Simulation summary

Compound, System, Method, Remark, Result
tantalum at the Σ9 (114)[11̄0] symmetric tilt grain boundary in fcc rhodium, "solute on the Rh site 0.7 Å away from the interface plane, boundary area of 1.23 nm² per solute atom", r²SCAN, this method missed its lab check, energy of the segregated solute minus that of the solute on a substitutional site in bulk Rh 0.04 eV
W_Hf defect near the amorphous HfO₂/1L WS₂ interface, "d = 2.8 Å from interface 1 into a-HfO₂, local coordination 6 × O", r²SCAN+rVV10, one site in one model; one charge is only metastable; not converged with the cell's size; the same calculation in HSE06 missed its lab check, (+2/+1) charge transition level above the VBM of monolayer WS₂ 1.84 eV
SiO2 on Si3N4, Si atom (bonded to 4 N at 1.70 to 1.75 Å; 2.8 Å from the defect's centre; 6.2 Å into the amorphous Si3N4 from the other interface) at interstitial Si (charge +2; 6.8 Å into the amorphous Si3N4 from the interface) in a stack, PBEsol ΔSCF on HSE06 geometries, atoms' shifts narrowly missed their lab check; one small model of the interface; includes a wider rearrangement of the stack; a bond of the stack has broken; the frozen core made Si's shifts 12% too large in test molecules, "Si 2p CLS, screening part (ref. mean line inside defect-free a-Si₃N₄) 0.01 eV"
reaction ZrCpCl3* + H* → ZrCpCl2* + HCl* on Si-terminated ZrSi2(021) (axes c < a < b), -, harmonic transition-state theory on optB88-vdW//rev-vdW-DF2, "the same calculation in rev-vdW-DF2 missed its lab check on barriers; the barrier may be too low, as DFT didn't follow the whole path", "log10(k_f/s⁻¹) at 200 °C, per site at unit coverages -7.1; log10(k_f/s⁻¹) at 300 °C, per site at unit coverages -3.5; log10(k_f/s⁻¹) at 400 °C, per site at unit coverages -1.0; log10 of the reverse rate constant in s⁻¹ at 300 °C, per site at unit coverages 5.4"
t-phase ZrO₂ (P42/nmc) doped with 3.12% Y (cation-site basis) and 1.56% Cl (anion-site basis), "no applied stress, one SQS realization with cell contents Zr₃₁YO₆₃Cl", HSE06 on r²SCAN+rVV10 geometries, the same calculation in r2SCAN+rVV10 missed its lab check, total energy difference with respect to the polar Pca2_1 polymorph 36.1 meV per formula unit
"hydrogenated amorphous silicon, with 10% H (modelled as H12Si108)", "one H2 molecule, at one cell's bottleneck, in a ring of 13 Si atoms, centred 1.4 Å from the nearest atom of the undisturbed glass, closest contact H to H 1.62 Å", r²SCAN+rVV10, "not checked against measurements; a learned potential made the glass; for the intact gas, which may also react with the glass", "E_TS − E_gas for permeation (TS: highest point of the easiest path through the glass, gas: free-gas reference state) 0.87 eV; migration energy E_m (deepest site to the peak of the lowest-barrier path across the glass) 0.87 eV; zero-point vibrational energy correction to the permeation barrier height 0.09 eV"
clean (0001) surface of ruthenium, "Cl atom (bonded to P, and to Ru of the surface; one of 2 alike) of intact adsorbed PCl3, at a coverage of 0.99/nm²", PBEsol ΔSCF on r²SCAN+rVV10 geometries, "its lab check passed, but had no case like this; at best metastable, as a reacted form is lower", "Cl 2p3/2 binding energy (referenced to the Fermi level, calibrated to one measured line) 199.00 eV"
amorphous In2O3, "O atom (bonded to 4 In; 3.07 Å from the defect) at an O vacancy (charge 0; the missing O was bonded to 4 In; nearest metals In at 1.7 Å, In at 2.0 Å, In at 2.3 Å, In at 2.7 Å and In at 3.4 Å)", r²SCAN, not checked against measurements; a learned potential made the glass; with the core hole its sign may differ, "O 1s XPS binding energy shift (initial-state approximation) referenced to the mean of all O sites in the defect-free film 0.45 eV; O 1s binding energy shift without final-state effects, relative to the same atom in the absence of the defect 0.16 eV"
amorphous In-Zn-O with In:Zn = 1:2, "Zn atom (bonded to 4 O; 3.52 Å from the defect) at interstitial H (charge -1; as H on metal; nearest metals Zn at 1.6 Å, In at 1.8 Å, Zn at 2.4 Å, Zn at 2.9 Å and Zn at 3.1 Å)", HSE06 on r²SCAN geometries, such values missed their lab check; a learned potential made the glass; usually not the lowest form at this charge, ⁶⁷Zn NMR quadrupolar coupling parameter C_Q 23.6 MHz
zinc-blende CdTe, "Na–H complex (Na_Cd–Hᵢ), charge 0, C3v symmetry, local vibrational mode: the highest of 4, mainly a stretch of Te-H", PBEsol at r²SCAN's lattice, -, vibrational wavenumber in the harmonic approximation using a cell with 64 sites and a single k point 1990 cm^-1
hydroxylated (0001) surface of wurtzite ZnO with 5.6 bridging OH groups per nm², "O atom (in C3H9O3Sn; bonded to C and Sn; one of 2 alike) of the adsorbed product of the step O-H* + Sn(OMe)4 → O-Sn(OMe)3* + MeOH, at a coverage of 0.92/nm²", PBEsol ΔSCF on r²SCAN+rVV10 geometries, "its lab check passed, but had no case like this; the slab has an unscreened polarization field; the slab's own field lowers the top's lines by roughly 0.2 eV against the substrate's; the product may have lower forms", "O 1s binding energy (referenced to the vacuum level of the adsorbate-free surface, calibrated to one measured line) 534.31 eV; O 1s CLS relative to the substrate component 0.79 eV"
MoO₂Br₂* on Si-terminated tetragonal MoSi₂(112) precovered with 16.9 Si*/nm², surface cell area 1.24 nm², RPBE//rev-vdW-DF2, the same calculation in rev-vdW-DF2 missed its lab check on clean surfaces; the surface itself rearranges; the layer rearranges into a lower form than its reference; the layer has a lower arrangement that the search missed, "surface binding energy of the adsorbate, E_b (negative if bound) -1.08 eV"
hydroxylated bixbyite Y₂O₃(111) surface with 3.1 bridging OH groups per nm², "Mo atom (in ClMoO2; bonded to 2 O and Cl, and to 2 O of the surface) of reacted MoO2Cl2 (split into ClMoO2 (on O and Y) and Cl (on Y)), at a coverage of 0.52/nm²", r²SCAN on r²SCAN+rVV10 geometries, "other products may be lower; less sure, as electrons probably drifted into a level that the hole pulls down", "final-state partial charge on Mo from Bader analysis, including the charge of the core hole 2.28 e; ΔN_Bader of the adsorbate (core-hole state minus ground state, overestimates charge transfer) 0.64"
ligand redistribution WH₃Br₂(g) + AlH₃(g) → WH₄Br(g) + AlH₂Br(g), -, PBE0-D3(BJ)//ωB97X-D3(BJ), not checked against measurements; strong spin-orbit coupling is left out, H(products) − H(reactants) at 298 K -2.8 kJ mol⁻¹
the aqueous cleavage of the Si-O bond of Si(OH)3-OAs(OH)2 (a cluster model of arsenic-doped oxide) by F⁻ with NH4⁺, "3 further explicit waters, etchant at 1 mol/L, its parts already together, associative path", B3LYP-D4/C-PCM, this method missed its lab check, ΔG(lower → upper point) at T = 25 °C using the barrier-determining pair from ωB97M-V 47.9 kJ mol⁻¹
aqueous cleavage of the Si-O bond of Si(C₂H₅)(OH)₂-OSiH₃ (a cluster model of a low-k film or a silane's monolayer) by water (helped by H₃PO₄), "explicit solvation by 3 further H2O, 1 mol dm⁻³ etchant, by an associative mechanism", ωB97M-V/SMD//B3LYP-D4, this method missed its lab check, "G_rel of the product complex (25 °C, reference: infinitely separated reactants) 39.5 kJ mol⁻¹"